DFT results

HfGa (space group P-6m2), (11-20) surface, 9.4 Å film by RPBE (remark: doubtful: it includes the strain energy of another functional's geometry) => surface energy 1.3 J/m2
Ni (space group Fm-3m), (111) surface, 10.2 Å film by PBE => surface energy 1.9 J/m2 [experiment: Ni (Fm-3m): mean surface energy = 1.81 J/m² (solid at melting point)]
Al₂NP (space group R3m), (112̄0)-oriented surface, film thickness 10.3 Å by PBEsol => surface energy 0.4 J/m2
RuNiAl2 (space group P4/mmm), (110) surface, 4.2 Å film by LDA (remark: doubtful: it includes the strain energy of another functional's geometry) => surface energy 2.6 J/m2
zincblende CdS, (1 1 0)-oriented surface, film thickness 8.2 Å by PET-MAD-S 1.6 (machine-learned potential) => surface energy 0.4 J/m2
hcp Cu, (0001)-oriented surface, film thickness 22.7 Å by LDA (remark: doubtful: it includes the strain energy of another functional's geometry) => surface energy 2.0 J/m2 [experiment: Cu (Fm-3m): mean surface energy = 1.7 J/m² (approximate, solid-vapour)]
YTlGe (space group Cmcm), (010) surface, 20.7 Å film by PBE => surface energy 0.8 J/m2
L10 NiPt (space group P4/mmm), (1 1 0)-oriented surface, film thickness 9.5 Å by PBEsol => surface energy 2.5 J/m2
MnP-type PdGe (space group Pnma), (0 0 1)-oriented surface, film thickness 6.3 Å by LDA (remark: doubtful: it includes the strain energy of another functional's geometry) => surface energy 1.5 J/m2
LaLuO₃ (space group P3m1), (112̄0)-oriented surface, film thickness 3.8 Å by MACE-MPA-0 (machine-learned potential) => surface energy 1.0 J/m2
VWN2 (space group Imm2), (100) surface, 7.0 Å film by PET-OMAD-S (machine-learned potential) => surface energy 2.9 J/m2
hexagonal close-packed Lu, (0001)-oriented surface, film thickness 16.4 Å by PBE => surface energy 1.2 J/m2